TiHfBa3O7 [I4mm, tetragonal] by MACE-MPA-0 (machine-learned potential) -> heat of formation -3.3 eV per atom
PdTe2 [P-3m1, trigonal], -1% biaxial strain in the (0001) plane by PBEsol (remark: without LO-TO splitting) -> ω_max(Γ) 188 1/cm
WC-type MoN by PBE -> density of states within about 0.2 eV of the Fermi energy 0.559 states/eV per atom, mean Fermi speed 6.146 10⁵ m/s
ZnPtSeTe [P4/mmm, tetragonal], -1.2% uniaxial strain along [110] by r2SCAN -> cell volume per atom 20 A^3/atom
Al2RhIr [P4/mmm, tetragonal], -1% biaxial strain in the (001) plane by r2SCAN (remark: without LO-TO splitting) -> ω_max(Γ) 437 1/cm
ZnLiPO4 [I-4, tetragonal], +1% uniaxial strain along [001] by HSE06@PBE -> calculated smallest direct gap 7.072 eV
Li3NbS4 [P-43m], +2.25% biaxial strain in the (001) plane by PBEsol -> lowest ω_opt(Γ) (< 0 if imaginary) 88.43 1/cm
VZrHfN3 [P3m1, trigonal], on the lattice of HfZrNbN3 by PBE+D3(BJ)-ATM+SOC -> calculated band gap 0.0 eV
TiZrPb2O6 [R3m, rhombohedral] by AM05 -> cell volume per atom 13 A^3/atom
TiAl3 [I4/mmm], on the lattice of CuAl3 by PBEsol -> calculated band gap 0.0 eV; vs measured: unstrained TiAl3 (phase not stated): band gap = 0 eV (metallic, no gap)
MoWS4, 2D slab, on the lattice of WMoSe4 by HSE06@PBE -> calculated smallest direct gap 1.825 eV
Ge4SSe2Te [Pm, monoclinic], +4.5% uniaxial strain along [010], other dimensions held by rev-vdW-DF2 -> average distance from each atom to its closest neighbor 2.569 Å, shortest Ge nearest-neighbour distance 2.414 Å, maximum first-shell bond length around germanium 2.792 Å